Calculated properties

Calculations on the reaction [C5H7O2]* + MoCl5 → Cl* + [C5H7O2]MoCl4 at a full inhibitor layer of acetylacetone (enol) (bound by Hacac + NH2* → C5H7O2* + NH3; 3.4 per nm²) on amorphous Si3N4 with surface densities of 4.3 NH2 and 4.3 NH per nm² (surface cell area 1.16 nm², p = 10 Pa) with transition-state theory on optB88-vdW//r2SCAN+rVV10 (remark: not checked against measurements; a higher saddle may lie on the way; from a constrained structure, not a true saddle; its edge-sharing tetrahedra may be unusually reactive; one patch of a glass that a learned potential made; the slab has a lower form; with estimated vibrations) yield a common logarithm of the net per-site reaction rate in s⁻¹ at 250 °C, competition from other reactions ignored of -26.2, a common logarithm of the net per-site reaction rate in s⁻¹ at 400 °C, competition from other reactions ignored of -20.7 and a common logarithm of the net per-site reaction rate in s⁻¹ at 550 °C, competition from other reactions ignored of -17.3.
With RPBE//rev-vdW-DF2, we obtain for Si atom adsorbed on Rh(111) at a Si precoverage of 10.2 nm⁻² (lateral cell area: 1.57 nm²) (remark: the same calculation in rev-vdW-DF2 missed its lab check on clean surfaces; the surface itself rearranges; an adsorbed state may be short-lived) an energy of formation from SiH4(g) and H2(g) of -0.47 eV.
Calculations on chd adsorbed on Si/Ti-terminated C54-TiSi2(131) (axes a < b < c) (chd: 1,3-cyclohexadiene) with RPBE//rev-vdW-DF2 (remark: the same calculation in rev-vdW-DF2 missed its lab check) yield a chemisorption or physisorption energy (negative if bound) of -0.43 eV and an energy of formation from CH4(g) and H2(g) of 6.83 eV.
With rev-vdW-DF2, we obtain for the reaction Ru(CH3)Cp(CO)2* + H* → Ru(CH3)(CO)2* + CpH* on Ru(0001) (remark: this method puts whole depositions too far uphill) a surface reaction energy ΔE, each adsorbate in its own cell of -0.30 eV.
Calculations on a P4mm PbTiO3(001) slab between two RuO2-terminated SrRuO3(001) electrodes held at the same potential (25 cation planes thick, ending in PbO, cubic perovskite SrRuO3 strained to fit the film, abrupt single-domain model, at the interface that the polarization points away from) with r2SCAN+rVV10 (remark: not checked against measurements) yield an areal density of O(film)–Ru(electrode) contacts of 6.6 per nm², a minimum O(film)–Ru(electrode) interatomic distance d_min of 1.92 angstrom and an average O(film)–Ru(electrode) contact distance of 1.92 angstrom.
Calculations on an added Ru atom in a-Ta39Al14N47 (atom relaxed after insertion at the largest voids, unweighted mean over sites) with PBEsol on r2SCAN geometries (remark: the same calculation in r2SCAN missed its lab check; a learned potential made the glass; single hops understate the barrier to diffusion) yield an energy barrier of the most facile single hop of 1.27 eV and an E_sol at the TS of the minimum-barrier hop (vs. bulk Ru) of 2.67 eV.
With r2SCAN on r2SCAN+rVV10 geometries, we obtain for a C atom (bonded to 2 H, O and C) of intact adsorbed EtOH on bare InP(110) surface (surface concentration Γ = 0.68 nm⁻²) a net Bader charge of the carbon atom in the ground state of 0.40 e, a Bader atomic charge q(C) in the core-hole final state, hole charge counted of -0.60 e and a Bader electron gain ΔN of the adsorbate in response to core ionization (overestimates the transferred charge) of 0.17.
Calculations on gaseous HfCl(NH2)2⁺ (singlet, cation of: diamidochlorohafnium) with ωB97X-D3(BJ) yield a Hf partial atomic charge (Hirshfeld) of 1.13 e, a Cl partial atomic charge (Hirshfeld) of -0.10 e and a net Hirshfeld charge per NH₂ group of -0.02 e.
With r2SCAN+rVV10, we obtain for adsorbed SiCl4 on bare Al(111) (molecular adsorption, coverage 0.91 nm⁻²) (remark: at best metastable, as a reacted form is lower in r2SCAN+rVV10) a closest-contact distance between adsorbate Cl and surface Al atoms not bonded to each other of 3.72 angstrom and a largest Δr(Si–Cl) upon adsorption of 0.003 angstrom.
Calculations on the reaction Ge-O + H2O → Ge-OH + H-O of one molecule with one Ge-O bond in vitreous GeO2 (at one typical 1.75 Å bond of the attacked GeO4 unit, leaving O shared by 2 Ge with a bond angle of 132°, product-state values) with r2SCAN+rVV10 (remark: a learned potential made the glass; the attacked bond doesn't fully break) yield a distance between the attacked Ge and the leaving O of 2.16 angstrom, a r(Ge_attacked–O_molecule) of 1.79 angstrom, a distance between the O of the molecule and the transferred H of 2.13 angstrom and a distance between the leaving O and the transferred H of 1.00 angstrom.
With ωB97M-V//r2SCAN+rVV10, we obtain for the reaction HfCl4 → HfCl3* + Cl* at a full inhibitor layer of aniline (bound by aniline + OH* → C6H6N* + H2O; 4.2 per nm²) on amorphous HfO2 film surface with an areal OH density of 6.7/nm² (slab cell with a surface area of 1.19 nm²) (remark: not checked against measurements; one patch of a glass that a learned potential made; other bonds change too) a reaction energy before product desorption, relative to the separated reactants of 0.48 eV.
Calculations on the O-site F dopant in amorphous InGaZnO (In/Ga/Zn = 1/1/2) (site: O, original coordination: 2 Zn (1.97, 2.07 Å) + 2 In (2.13, 2.29 Å), Fermi level: CBM, reference states: ½F2 and ½O2) with r2SCAN (remark: a learned potential made the glass; not checked against measurements; one site in one model; in a larger cell the conduction band may take its electrons; the ion has left its site, so it's more like an interstitial near a neutral vacancy; includes a lasting rearrangement of the glass) yield a formation energy of the defect in the -1 charge state of 0.98 eV.
With PBE0-D3(BJ)//ωB97X-D3(BJ), we obtain for the gas-phase dissociation AlH2(OMe) → AlH2 + OCH3 (remark: not checked against measurements) a bond strength (BDE, 0 K) of 4.64 eV.
With r2SCAN on r2SCAN+rVV10 geometries, we obtain for one Ne atom in a-SiO2 (normal density, bond-switching model) (at the bottleneck of one simulation cell, within a ring of 7 Si and 7 O, centered 2.39 Å from the nearest atom of the unperturbed glass, shortest contact Ne···O 2.49 Å) (remark: the same calculation in r2SCAN+rVV10 missed its lab check on average over such films; the glass is a bond-switching model; the top is approximate, as no saddle converged) a permeation activation energy EP (maximum along the most favorable pathway through the glass, measured from the free gas) of 0.21 eV and a diffusion activation energy ED (maximum along the most favourable pathway through the glass, measured from the most stable site) of 0.27 eV.
Calculations on an O atom (bonded to 2 In and 1 Zn at 1.93 to 2.21 Å) in amorphous In-Ga-Zn-O (In:Ga:Zn = 2:1:1) (pristine, quenched model 3) with HSE06 on r2SCAN geometries (remark: such values missed their lab check; a learned potential made the glass) yield an electric quadrupole coupling constant C_Q of the O-17 nucleus of 2.06 MHz.
With HSE06 + a hydrogenic model with r2SCAN's band mass, we obtain for interstitial Na in zinc-blende CdS (F-43m) (remark: a lower state may be missing; this method missed its lab check) an ε(+/0) − Ev of 2.08 eV and an Ec − ε(+/0) of 0.03 eV. When CdS (P63mc) is measured, the defect level below the conduction band is 31.5 meV (for Na, donor, interstitial) and the defect level below the conduction band is 31.5 meV (for Na, interstitial donor).
Calculations on a pair of neutral Ca and Au atoms in vacuum (most stable electronic state found, E = 0 for the dissociated atoms) with scalar-relativistic Hartree-Fock (remark: not checked against measurements) yield an interatomic potential at 0.7 Å of 701.0 eV, an interatomic potential at 0.8 Å of 415.0 eV, an interatomic potential at 0.9 Å of 254.1 eV, an interatomic potential at 1 Å of 160.9 eV, an interatomic potential at 1.1 Å of 104.4 eV and an interatomic potential at 1.2 Å of 68.79 eV.
Calculations on the electron-induced dipolar dissociation of gaseous SbF2 into F⁻ and SbF⁺ with ωB97M-V//ωB97X-D3(BJ) (remark: not checked against measurements) yield a thermodynamic threshold energy at 0 K of 9.74 eV.
Calculations on an In atom (bonded to 5 O; 3.74 Å from the defect) at an O vacancy holding one H (charge +1; as H on metal; the missing O was bonded to 3 Ga; nearest metals Ga at 1.6 Å, Ga at 2.1 Å, Ga at 2.7 Å, Ga at 2.8 Å and In at 3.3 Å) in a-InGaZnO4 model prepared by cooling at 3 K/ps with r2SCAN (remark: not checked against measurements; a learned potential made the glass; includes a lasting rearrangement of the glass; without the cell's charged background, about 0.2 eV higher per unit of positive charge; with the core hole its sign may differ) yield an initial-state chemical shift of the In 1s binding energy from its mean in the defect-free film of 0.22 eV and an initial-state In 1s core-level shift (CLS) from the same atom's binding energy in the pristine structure of -0.28 eV.
Calculations on the gas-phase dissociation tBuNH2 → (CH3)2CNH2 + CH3 (parent molecule: tert-butylamine) with B2GP-PLYP-D3(BJ)//ωB97X-D3(BJ) (remark: not checked against measurements) yield a bond strength (BDE, 0 K) of 3.33 eV.
With collision-limit rate theory on ωB97M-V//ωB97X-D3(BJ), we obtain for NbBr5 + AlI3 → NbBr4I + AlBrI2 (gas-phase ligand exchange) (remark: not checked against measurements; no saddle was found, and the real rate may be far lower) a log10 of an upper limit on the rate constant (cm³ molecule⁻¹ s⁻¹) at 100 °C in the high-pressure limit of -9.9, a log10 of an upper limit on the rate constant (cm³ molecule⁻¹ s⁻¹) at 200 °C in the high-pressure limit of -9.8, a log10 of an upper limit on the rate constant (cm³ molecule⁻¹ s⁻¹) at 300 °C in the high-pressure limit of -9.8 and a log10 of an upper limit on the rate constant (cm³ molecule⁻¹ s⁻¹) at 400 °C in the high-pressure limit of -9.7.
With rev-vdW-DF2//r2SCAN+rVV10, we obtain for the reaction 2 P (top layer) → P2(g) + a dimer vacancy (desorption of a group V dimer) at the two atoms of one dimer (bare P and bare P) on clean Si(001)-2×1, strained by −3.0% in its plane, with its top layer of P (lateral cell area of 2.22 nm²) (remark: not checked against measurements; for the first to leave a perfect terrace) an E_rxn to fully separated products of 6.01 eV.
Calculations on the reaction Ti(C6H6)(NH3)* → Ti(C6H6)* + NH3* on N/Ti-terminated TiN(100) with r2SCAN+rVV10//rev-vdW-DF2 (remark: the same calculation in rev-vdW-DF2 missed its lab check; the saddle has no imaginary mode on a rigid slab) yield an intrinsic activation energy of the surface step, from the adsorbed reactant of 0.26 eV.
Calculations on Ca,O-codoped wurtzite AlN with 4.17% of the cation sites occupied by Ca and 4.17% of the anion sites by O (zero external stress, random alloy modelled by one Al46Ca2N46O2 SQS) with r2SCAN+rVV10 yield a mean qB(Al) of 2.50 e, a mean qB(Ca) of 1.44 e, a mean qB(N) of -2.49 e and a mean qB(O) of -1.74 e.
Calculations on a pair of neutral F and Na atoms in vacuum (most stable electronic state found, E = 0 for the dissociated atoms) with scalar-relativistic ωB97M-V (remark: not checked against measurements) yield an interatomic potential at 0.35 Å of 720.7 eV, an interatomic potential at 0.4 Å of 504.4 eV, an interatomic potential at 0.45 Å of 359.7 eV, an interatomic potential at 0.5 Å of 261.3 eV, an interatomic potential at 0.6 Å of 145.9 eV and an interatomic potential at 0.7 Å of 88.25 eV.
With harmonic transition-state theory on r2SCAN+rVV10//rev-vdW-DF2, we obtain for the reaction Si3H8* → SiH3SiHSiH3* + H* on Si-terminated tetragonal MoSi2(112) precovered with 12.1 O per nm² (1.24 nm² cell) (remark: the same calculation in rev-vdW-DF2 missed its lab check on clean surfaces' barriers; the layer has a lower arrangement that the search missed; the surface itself rearranges; may include a further rebuilding of the surface) a log10(reaction probability per collision from the gas) at 300 °C, site blocking by the layer ignored of -8.4.
Calculations on In_Al in AlAs with r2SCAN yield a Bader charge of the In atom in charge state 0 of 0.84 e.
Calculations on gaseous Ir(MeCp)(cod) (name: (1,5-cyclooctadiene)(methylcyclopentadienyl)iridium) with ωB97M-V without VV10//ωB97X-D3(BJ) yield a permanent dipole moment (PDM) of 1.37 D.
Calculations on the second reaction intermediate for cleavage of the Si–N bond in Si(NHSiH3)3-NH2 (silicon nitride cluster model) by NH2O⁻ in aqueous solution (3 further explicit waters, etchant at 1 mol/L, associative path; at this point: adduct) with ωB97M-V/SMD//B3LYP-D4 yield a Si(central)–N(leaving) Wiberg index of 0.38, an IAO partial charge of the central Si of 1.72 e, an IAO partial charge of the leaving nitrogen atom of -0.77 e and a Wiberg bond order of the new Si–O bond of 0.68.
With transition-state theory on PBEsol with r2SCAN+rVV10's prefactor, we obtain for a single Au adatom on Au(111) (remark: the same calculation in r2SCAN+rVV10 missed its lab check on barriers; only a scale, as the barrier is under 3 kT) an adatom hop rate per path along the easy diffusion direction at 400 °C of 1.2e+11 s⁻¹.
With RPBE, we obtain for C (Fd-3m) (in tension along [110], other stresses relaxed) (remark: not checked against measurements; in r2SCAN an instability sets in before the peak) an engineering strain corresponding to the ideal tensile strength of 25 %.
With r2SCAN, we obtain for an In atom (neighbours O at 2.07, 2.10, 2.18, 2.20, 2.35 and 2.49 Å; nearest metal In at 2.94 Å; 3.03 Å from the defect) at interstitial H (charge +1; as a hydroxyl; nearest metals In at 2.6 Å, In at 2.6 Å, In at 2.9 Å, In at 3.0 Å and In at 3.2 Å) in amorphous-phase In2O3 (remark: such values missed their lab check, which had only other elements; a learned potential made the glass) a ¹¹⁵In nuclear quadrupole coupling constant (C_Q) of -277 MHz and a η (EFG) of 0.53.